## RuZrPb2O6 (Amm2)
PBEsol results
net magnetic moment: 0.14 μB/atom

## VHfN2 (P4/mmm), spins ferromagnetic
WC results
remark: doubtful
net magnetic moment: 0.26 μB/atom

## PdCoGeSi (Pmm2), on the lattice of CoNiGeSi
MS2 results
net magnetic moment: 0.14 μB/atom

## β-MnO2
r²SCAN+rVV10 results
net magnetic moment: 0.00 μB/atom

## Mn2PtPd (Pmmm)
LDA results
net magnetic moment: 0.00 μB/atom

## rock-salt CrN
PBE results
remark: not the ground state
net magnetic moment: 1.25 μB/atom

## FeCrB2 (Pmc2_1)
PBE results
net magnetic moment: 0.55 μB/atom

## spinel Fe2CoO4
HSE06 results
net magnetic moment: 1.86 μB/atom
experiment: saturation moment per atom 0.529 μB (inverse spinel, extrapolated to 0 K)

## Pd3FeMn2 (Cmmm), +1.8% shear strain between [100] and [001]
LAK results
net magnetic moment: 2.00 μB/atom

## Mn2Cs4O5 (Cm)
PBE+U results
net magnetic moment: 0.73 μB/atom

## InCo2Ge (Fm-3m)
PBEsol results
net magnetic moment: 0.32 μB/atom

## Mn3P2O8 (P2_1/c)
r2SCAN results
net magnetic moment: 0.39 μB/atom

## Ni5Pt4Fe2Mn (Pmmm), -2% uniaxial strain along [100]
PBEsol results
net magnetic moment: 1.19 μB/atom

## gamma′-Fe4C
PBE results
net magnetic moment: 1.61 μB/atom

## FeCu2SSe2 (P3m1), +2% uniaxial strain along [11-20]
r2SCAN results
net magnetic moment: 0.45 μB/atom

## Ag2YTm (Fm-3m), -0.75% biaxial strain in the (111) plane
PW91 results
net magnetic moment: 0.32 μB/atom

## ZnMnO2 (Pmc2_1), -2% biaxial strain in the (001) plane
PBE results
net magnetic moment: 1.25 μB/atom

## NiCoRu (P3m1), +1% biaxial strain in the (0001) plane
PBEsol results
remark: doubtful
net magnetic moment: 0.56 μB/atom

## MnCdTe2 (Cmmm), +2% biaxial strain in the (100) plane
r2SCAN results
net magnetic moment: 0.00 μB/atom

## NbFeBa2O6 (P4/mmm), -1.5% biaxial strain in the (001) plane
PBEsol results
remark: not the ground state
net magnetic moment: 0.38 μB/atom

## Co2BeO3 (Imm2), -3% biaxial strain in the (001) plane
AM05 results
net magnetic moment: 0.00 μB/atom

## CoRh (P-6m2), -1% biaxial strain in the (0001) plane
MS2 results
net magnetic moment: 1.33 μB/atom

## MoK3Br6 (Fm-3m), on the lattice of K3MoCl6
PBE results
net magnetic moment: 0.30 μB/atom

## FeBe3CsF9 (P1)
PBE+U results
net magnetic moment: 0.29 μB/atom